Calculated properties

Compound; Symmetry; System; Functional; Remark; Result
rhombohedral Cu3K3As2; R-3m, rhombohedral; -; r2SCAN; -; "density ρ 3.89 g/cm³; energy relative to the most stable decomposition products -18 meV atom⁻¹; atomisation energy per atom 2.89 eV atom⁻¹"
alpha-V2Sr2O7; P-1, triclinic; -; HSE06, of the electrons alone, at long wavelengths; -; "birefringence δ 0.040; real part of the refractive index 1.794"
Ba3Zn2Sb4; C2/m; (10-1) surface; r2SCAN+rVV10; -; work function 3.58 eV
monoclinic Ga7Li2; Cm, monoclinic; (021) slab; r2SCAN; may be polar; surface energy 0.88 J/m^2